Simulation summary

Calculations on LaCuNb2O7Br in P4/mmm with r²SCAN+U yield an average Bader charge of La of 2.20 e, an average Bader charge of Cu of 1.15 e, an average Bader charge of Nb of 2.87 e, an average Bader charge of O of -1.22 e and an average Bader charge of Br of -0.53 e.

Calculations on Ni₈ZnP₂ in P1̄, triclinic with DFT (r2SCAN) yield an average Bader charge of Ni of 0.04 e, an average Bader charge of Zn of 0.31 e and an average Bader charge of P of -0.31 e.

With r²SCAN+rVV10, we obtain for Pb₄HgSe₅ in I4/mmm, tetragonal an average Bader charge of Pb of 0.94 e, an average Bader charge of Hg of 0.49 e and an average Bader charge of Se of -0.85 e.

Calculations on CsTl₂PBr₆ in R3m, rhombohedral with r²SCAN+rVV10 yield an average Bader charge of Cs of 0.86 e, an average Bader charge of Tl of 0.68 e, an average Bader charge of P of 0.87 e and an average Bader charge of Br of -0.51 e.

With DFT (r2SCAN), we obtain for Zr4MnPd3 in P4/mmm an average Bader charge of Zr of 1.33 e, an average Bader charge of Mn of -0.87 e and an average Bader charge of Pd of -1.48 e.

Calculations on Y₆Ni₂Pd in Immm, orthorhombic with DFT (r2SCAN) yield an average Bader charge of Y of 1.09 e, an average Bader charge of Ni of -1.94 e and an average Bader charge of Pd of -2.65 e.

Calculations on Na₂Fe₂Cl₇ in P2₁, monoclinic with r²SCAN+U+rVV10 yield an average Bader charge of Na of 0.89 e, an average Bader charge of Fe of 1.49 e and an average Bader charge of Cl of -0.68 e.

Calculations on ScPdCuZn in F4̄3m, cubic with DFT (r2SCAN) yield an average Bader charge of Sc of 1.60 e, an average Bader charge of Pd of -1.11 e, an average Bader charge of Cu of -0.53 e and an average Bader charge of Zn of 0.04 e.